Ag on Mo's site in amorphous MoN, mean over sites | PBEsol on r2SCAN geometries (remark: not checked against measurements; a learned potential made the glass; some hops differ from the host atom's; only 1 site gave a value; sites were chosen for an easy hop of the host's atom) | dopant–vacancy pair binding energy, adjacent Mo vacancy, positive if attractive: 1.35 eV